First-principles data

crystal	space group	case	functional	volume [Å3/atom]
Ba2ZrNbO6	P4/mmm	m/n superlattice, m = 1, n = 1	optB88-vdW	14.6